Simulation summary

Calculations on a Pb-for-Ta substitution (Pb_Ta) in anti-CdI2-type tantalum hemicarbide (site fraction 1/18) with DFT-PBEsol yield a ΔE_sub of 4.8 eV. With DFT-r2SCAN, we obtain for an Al-for-B substitution (Al_B) in hexagonal YFeCo3B (P6/mmm, #191) (site fraction 1/6) a ΔE_sub of 1.5 eV. Calculations on an Ag-for-Ru substitution (Ag_Ru) in tetragonal Ta6VRu (I4/mmm, #139) (site fraction 1/4) with DFT-PBEsol yield a ΔE_sub of 2.3 eV. With DFT-r2SCAN, we obtain for a Cr-for-Mn substitution (Cr_Mn) in monoclinic MnPtSe4 (C2/m, #12) (site fraction 1/6) (remark: not the ground state; doubtful: it includes the strain energy of another functional's geometry) a ΔE_sub of -0.2 eV. With DFT-r2SCAN, we obtain for a Zn-for-In substitution (Zn_In) (site 1 of 3) in orthorhombic YSc2In3N6 (Pmm2, #25) (site fraction 1/6) a ΔE_sub of 1.3 eV. With DFT (LDA), we obtain for a Fe-for-Pt substitution (Fe_Pt) in cubic lithium hexahydridoplatinate(IV) (Fm-3m, #225) (site fraction 1/8) (remark: doubtful: it includes the strain energy of another functional's geometry) a ΔE_sub of 3.6 eV. Calculations on an In-for-Zn substitution (In_Zn) in hexagonal Sr2Zn2Sb2O (P6_3/mmc, #194) (site fraction 1/12) with PET-OMat-S (machine-learned potential) yield a ΔE_sub of 0.7 eV. Calculations on a W-for-Ta substitution (W_Ta) (site 3 of 3) in rhombohedral HfTa3C3 (R3m, #160) (site fraction 1/12) with BEEF-vdW (remark: doubtful: it includes the strain energy of another functional's geometry) yield a ΔE_sub of 0.6 eV. Calculations on a Li-for-Ti substitution (Li_Ti) in 1T-titanium(IV) sulfide (P-3m1, #164) (site fraction 1/9) with DFT-HSE06 (remark: doubtful: it includes the strain energy of another functional's geometry) yield a ΔE_sub of 5.8 eV. Calculations on Si substituting for In in InGa3As4 (P3m1) (1 in 4) with PET-OMAD-S (machine-learned potential) yield a ΔE_sub of 0.3 eV. Calculations on Y substituting for Nb in NbIr (P4/mmm) (1 in 16) with DFT-r2SCAN (remark: doubtful) yield a ΔE_sub of 0.6 eV. Calculations on a Cl-for-Se substitution (Cl_Se) in tetragonal Pd5ZnSe (P4/mmm, #123) (site fraction 1/4) with DFT-r2SCAN yield a ΔE_sub of 1.5 eV. Calculations on Be substituting for Cu (5-fold site) in α-Cu3V2O8 (P-1) (1 in 6) with DFT-r2SCAN (remark: doubtful) yield a ΔE_sub of -3.3 eV. With DFT (LDA), we obtain for a Cl-for-Te substitution (Cl_Te) (site 2 of 2) in rhombohedral ordered ZnS0.75Te0.25 (R3m, #160) (site fraction 1/6) (remark: doubtful: it includes the strain energy of another functional's geometry) a ΔE_sub of -0.1 eV. With r2SCAN+D3(BJ)-ATM, we obtain for a Pd-for-In substitution (Pd_In) in delafossite silver indium oxide (R-3m, #166) (site fraction 1/7) a ΔE_sub of 3.9 eV. With DFT (LDA), we obtain for a Ta-for-Np substitution (Ta_Np) in NaCl-type neptunium monophosphide (site fraction 1/16) a ΔE_sub of -0.6 eV.